At the DFT-r2SCAN level, ZrTi₂Ge (space group Cmcm, orthorhombic) shows a volume of 18.1 Å³/atom. According to r2SCAN, Reuss's bound at 300 K, A15 Nb₃Ir has a r2SCAN Reuss-averaged bulk modulus at 300 K of 228.6 GPa. At the r2SCAN, for the best-conducting or the mean polarisation level, Mn₃Co₄Si (space group R3̄m, rhombohedral) (remark: above a zero of ε1 at 1.38 eV that is too damped to count) shows a lowest plasmon energy for the electric field along the most conductive direction or averaged over directions of 17.53 eV. According to DFT-r2SCAN, Ba₂AlSn₂F₁₁ (space group P3₂, trigonal) has an E_f of -3.44 eV/atom. According to DFT-r2SCAN, DyMg₂Cr₃S₈ (space group R3̄m, rhombohedral) has a bulk elastic modulus of 78 GPa. At the Boltzmann equation in r2SCAN level, CuCdAlS₃ (space group Cm, monoclinic) shows a relative coherence contribution to the lattice thermal conductivity at 300 K (BTE, r2SCAN) of 1.62 %, a lattice thermal conductivity anisotropy ratio κ_max/κ_min at 300 K (BTE, r2SCAN) of 1.43, a r2SCAN BTE phonon thermal conductivity κ_ph in the direction of poorest heat conduction at 300 K of 4.84 W/mK, an average phonon linewidth-to-frequency ratio at 300 K from the Boltzmann transport equation with r2SCAN of 3.07 % and a mean κ_lat at T = 300 K obtained by solving the phonon Boltzmann equation with r2SCAN force constants of 5.73 W/mK. According to PBEsol, for the best-conducting or the mean polarisation, LaNbSi3 (space group P63/mmc) (wavelength: 633, thickness: 10) (remark: above a zero of ε1 at 0.58 eV that is too damped to count) has a lowest plasmon energy for the electric field along the most conductive direction or averaged over directions of 15.55 eV. At the DFT-PBEsol level, Nd₂Rh₃Al₉ (space group Cmcm, orthorhombic) shows a volume of 16.9 Å³/atom. According to r2SCAN's bands fitted to HSE06's (with spin-orbit coupling), CdZn2Te3 (space group Cc) has a band gap used in the calculation (HSE06 with spin-orbit coupling) of 1.71 eV. At the HSEsol level, MgZn3Te4 (space group I-42m) shows a volume of 29.2 Å³/atom. At the r2SCAN+U level, Y2MnFeO6 (space group P21/c) shows a total magnetic moment per atom of 0.00 Bohr magnetons per atom. At the strained cells' stresses (r2SCAN) level, MgNb₂O₆ (space group Pbcn, orthorhombic) shows a P-wave modulus (AMSET input) of 251 GPa. At the a model fitted to full electron-phonon transport (PBEsol, on bands fitted to HSE06's) level, GaSiO₃ (space group P3̄1m, trigonal) shows a maximum n-type power factor (direction-averaged, from a model fitted to full matrix elements) of 4.2 μW/(cm K²). At the r2SCANh level, Ti₂SnO₆ (space group P4₂/mnm, tetragonal) shows an E_f of -2.83 eV/atom. At the r2SCAN+rVV10 level, ScInTe3 (space group R3m) (temperature: 300) shows a κ_L along the highest-κ direction at 300 K (r2SCAN, BTE) of 5.57 W/mK, an average lattice thermal conductivity κ_L at 300 K without isotope scattering (Boltzmann transport equation, r2SCAN) of 4.21 W/mK, a four-phonon contribution to the total scattering rate of heat-carrying phonons at 300 K (BTE, r2SCAN) of 11.5 %, a mean free path above which phonons carry half of the heat at 300 K (Boltzmann transport, r²SCAN) of 39.1 nm, a lattice thermal conductivity along the a axis at 300 K from the Boltzmann transport equation with r2SCAN of 5.57 W/mK and a component of the lattice thermal conductivity tensor along b at 300 K (DFT-r2SCAN, BTE) of 5.57 W/mK. According to full matrix elements in PBEsol, on HSE06's bands, KSbO3 (space group R-3) has a μ_p (full-matrix-element calculation) of 1 cm² V⁻¹ s⁻¹.